Simulation summary

1. amorphous multicomponent oxide with In, Ga and Zn cations in a mole ratio of 2:1:1, O vacancy holding one H (charge 0; as H on metal; the missing O was bonded to 3 In and 1 Ga; nearest metals In at 1.8 Å, In at 2.4 Å, Ga at 2.5 Å, In at 3.5 Å and In at 3.6 Å): LAK on r²SCAN geometries (remark: not checked against measurements; a learned potential made the glass; this form is never the stable one in HSE06) rms EPR linewidth ΔB_rms (whole pattern, In, Ga and H hyperfine structure) 42.6 mT, rms width of the whole ESR spectrum from In, Ga and H hyperfine coupling with the dominant nucleus omitted 15.2 mT, normalized participation ratio of the spin density (~170-atom cell) 0.041
2. gaseous ZrMe3: PBE0-D3(BJ) molecular dipole 0.62 D, HOMO level -4.73 eV, theoretical ε_LUMO − ε_HOMO 3.38 eV, zero-point vibrational energy 262.6 kJ/mol, absolute entropy at 298 K (standard state) 388 J/(mol K), harmonic ν̃ of the most intense IR band 542 cm⁻¹
3. Co (space group No. 194), cleavage along a (0001) plane doped with P at Co sites, Γ_P = 4.78 nm⁻² (1 per 4 primitive 2D cells), cell charge q = 0, cleavage between atomic planes spaced by 1.98 Å, pre-cleavage state with P in the host: PBEsol net Bader charge of phosphorus -0.38 e, nearest P–Co separation 2.427 Å, magnetic moment on the P atom 0.02 Bohr magnetons, sheet-normal dilatation -0.03 Å
4. wurtzite ZnO (space group No. 186), Cu(Zn), charge 0, spin 1/2, about Cs symmetry, nucleus: Cu with 4 O at 1.89 to 2.01 Å, part of the defect and with the most spin: PBEsol on HSE06 geometries (remark: not a gapped ground state in this method; its structure isn't quite that of the measured centre) N↑ − N↓ in the atom's Voronoi cell 0.596 electrons
5. gas-phase dissociative electron attachment e⁻ + AlMe(OH)2 → AlMe(OH) + OH⁻: ωB97M-V//ωB97X-D3(BJ) (remark: not checked against measurements) thermodynamic energy threshold E_thr at 0 K 3.89 eV
6. third transition state in the aqueous cleavage of the Si-O bond of SiF3-OSi(OH)2F (a cluster model of SiO2) by F⁻, 3 further explicit waters, etchant at 1 mol/L, associative path; at this point: Si-O breaks and 2 H transfers: B3LYP-D4/C-PCM internuclear distance of the scissile Si–O bond to the leaving group 1.888 Å, modulus of the imaginary frequency ω_i 554 cm⁻¹
7. Pd2Al3 (space group No. 164), Pd(i): r²SCAN (remark: not checked against measurements) E_f,eff (300 °C, stoichiometric composition) 0.60 eV
8. gas-phase dissociative ionization e⁻ + InH2(NMe2) → InH(NMe2)⁺ + H + 2 e⁻: B2GP-PLYP-D3(BJ)//ωB97X-D3(BJ) (remark: not checked against measurements) thermodynamic energy threshold E_thr at 0 K 9.39 eV
9. the gas-phase ion-pair formation e⁻ + Ru(C4H6)(CO) → Ru(CO)⁻ + 1,3-C4H6⁺ + e⁻, ligand: butadiene: r²SCAN-D4//ωB97X-D3(BJ) (remark: not checked against measurements) thermodynamic energy threshold E_thr at 0 K 10.10 eV
10. reaction in water of the H2PO4⁻ anion with the silicon nitride model compound Si(NHSiH3)2(OH)-NHSiH3 to break the Si–N bond, with 3 extra explicit solvent waters and 1 molar etchant, a second alternative (associative) to the lowest-lying pathway found: ωB97M-V/SMD//B3LYP-D4 (remark: this method missed its lab check; ωB97M-V's Si-N barriers are far below those from measured etch rates) Δ‡G at 25 °C (greatest increase from the reactants or any preceding local minimum) 73.5 kJ/mol
11. AlCl3/β-Ga2O3(010) (clean surface), coverage 0.73 per nm², reacted: split into AlCl2 (on Ga and O) and Cl (on Ga), 1 Al-Cl bond opened: ωB97M-V//r²SCAN+rVV10 (remark: not checked against measurements; counts from the monomer, though the vapour can be largely dimers; the surface is metastable, as it has a lower form; other products may be lower) reactive adsorption energy relative to the gas-phase molecule (negative = exothermic) -4.74 eV
12. 4H-SiC, Ni(Si), 4H polytype, charge +1, spin 1/2, on the hexagonal site of Si, about Cs symmetry, nucleus: C with 4 Si at 1.88 to 1.89 Å, 4.75 Å from the atom with the most spin: DD-PBE0 on HSE06 geometries ¹³C Fermi contact term a 8.15 MHz, dipolar ¹³C hyperfine coupling constant T (A∥ = a_iso + 2T) 2.30 MHz, N↑ − N↓ in the atom's Voronoi cell 0.020 electrons
13. hafnon (HfSiO4), Va(Hf), charge +2, spin 1, about C2 symmetry, nucleus: Hf with 8 O at 2.04 to 2.39 Å, 2.34 Å from the atom with the most spin, mean of 2 alike: HSE06 (remark: the state is in doubt) N↑ − N↓ in the atom's Voronoi cell -0.010 electrons, net p-electron spin within the atom's projector augmented-wave sphere -0.001 electrons, integrated d spin density inside the atomic PAW sphere -0.009 electrons
14. ScPt2Sn (space group No. 225), at the r2SCAN equilibrium geometry: r²SCAN+SOC + Boltzmann transport with a constant mean free path (remark: the same calculation in r2SCAN missed its lab check; the lattice has imaginary phonons at 295 K in one or more functionals) weak-field ordinary Hall coefficient at 295 K 0.067 ×10⁻¹⁰ m³/C
15. V_O–H complex near the a-SiO2/a-InGaZnO4 interface, model 2, depth in a-InGaZnO4 = 6.4 Å, relative to interface 2: HSE06 (remark: one site in one model; includes a wider rearrangement of the stack; a lower structure may be missing; the passivant doesn't stay bonded at the defect; not checked against measurements) E_bind (> 0 if bound) relative to interstitial H 5.0 Å into amorphous InGaZnO4, E_F at VBM (a-InGaZnO4) 0.22 eV, E_b (positive if bound) vs. interstitial H 5.0 Å into amorphous InGaZnO4, E_F at mid-gap of amorphous InGaZnO4 0.22 eV, binding energy versus interstitial H 5.0 Å into amorphous InGaZnO4, positive if bound, n-type limit with E_F at the a-InGaZnO4 CBM 0.22 eV
16. clean RuAl(110) surface, surface Al atom (bonded to 6 Ru and 3 Al, and to Cl of the adsorbate; level with the adsorbate-free surface's top heavy atom; one of 2 alike) beside reacted Cl2 (split into 2 × Cl (on Al and Ru)), at a coverage of 1.00/nm²: r²SCAN ΔSCF on r²SCAN+rVV10 geometries (remark: its lab check passed, but had no case like this; its calibration, in a metal, may not carry over; other products may be lower) Al 2p3/2 binding energy (referenced to the Fermi level, calibrated to one measured line) 72.32 eV
17. alpha-Al2O3 (space group R-3c), vacancy of Al, net spin 1 μB at charge -2 and 0 μB at charge -3: DD-r²SCAN (2−/3−) thermodynamic transition level above the valence band edge 2.97 eV, (2−/3−) thermodynamic transition level below the conduction band edge 7.18 eV
18. F⁺ fragment ion production via e⁻ + TaF4Cl → TaF3Cl + F⁺ + 2e⁻ in the gas phase: ωB97M-V//ωB97X-D3(BJ) (remark: not checked against measurements) thermodynamic energy threshold E_thr at 0 K 23.27 eV
19. amorphous HfO2 surface with an OH density of 6.7 nm⁻², reaction O-H* + Hf(MeCp)2Me2 → O-Hf(MeCp)Me2* + MeCpH (Hf(MeCp)2Me2 = dimethylbis(methylcyclopentadienyl)hafnium) at a full inhibitor layer of acetic acid (bound by AcOH + OH* → C2H3O2* + H2O; 6.7 per nm²), less one molecule per cell,, lateral cell area 1.19 nm², under 10 Pa of gas: transition-state theory on optB88-vdW//r²SCAN+rVV10 (remark: not checked against measurements; a higher saddle may lie on the way; a surface atom is drawn up, over an unknown barrier; from a constrained structure, not a true saddle; one patch of a glass that a learned potential made; the true top may be higher; with estimated vibrations) lg(r_net / s⁻¹) per site, competing pathways excluded, T = 150 °C -18.1, lg(r_net / s⁻¹) per site, competing pathways excluded, T = 250 °C -15.2, lg(r_net / s⁻¹) per site, competing pathways excluded, T = 350 °C -13.2
20. low-cristobalite SiO2(101) (NH2 coverage: 4.9 nm⁻²), loss peak (mostly the scissor of NH2 bonded to Si; the higher in wavenumber of 2 such) in the infrared difference spectrum (after less before, reacting groups only, field normal to the surface, 20 cm-1 line width) of the step N-H* + HfCl4 → N-HfCl3* + HCl, cell area 1.6 nm²: r²SCAN+rVV10 (remark: not checked against measurements; one of several forms of this termination; the product may have lower forms) infrared (IR) absorption intensity lost per simulation cell, as for one line of the same height 49 km/mol
21. amorphous Ga-Zn oxide (Ga:Zn = 1:2), Zn atom (neighbours O at 1.95, 1.96, 2.02 and 2.10 Å; H at 1.86 Å; nearest metal Zn at 2.88 Å; 1.86 Å from the defect) at interstitial H (charge 0; as H on metal; nearest metals Zn at 1.9 Å, Zn at 1.9 Å, Zn at 2.8 Å, Ga at 2.9 Å and Ga at 3.4 Å): r²SCAN (remark: a learned potential made the glass; the structure isn't a minimum in HSE06; this form is never the stable one in HSE06) s contribution to the local spin moment in the PAW sphere -0.008 electrons, α minus β p-electron population in the atom's PAW sphere 0.003 electrons, on-site d spin population (PAW sphere) 0.051 electrons
22. amorphous InGaZnO4 (a-InGaZnO4), In atom (with a share of the trapped electrons; neighbours O at 2.09 and 2.35 Å; nearest metal Zn at 2.77 Å; 1.39 Å from the defect) at an O vacancy (charge 0; the missing O was bonded to 2 In and 2 Zn; nearest metals In at 1.4 Å, Zn at 1.8 Å, In at 2.4 Å, Zn at 2.8 Å and In at 3.8 Å): LAK ΔSCF on r²SCAN geometries (remark: not checked against measurements; a learned potential made the glass) In 3d XPS binding energy shift vs. the mean over In atoms in the defect-free film -0.20 eV
23. N2H4 adsorption complex on clean Cu(111), molecular adsorption, coverage 1.14 nm⁻²: rev-vdW-DF2 shortest bond from adsorbate N to surface Cu 2.17 Å
24. unimolecular decomposition of the free SbCl2Br cation to Cl + SbClBr⁺: ωB97M-V//ωB97X-D3(BJ) (remark: not checked against measurements) ΔE of dissociation at 0 K 1.45 eV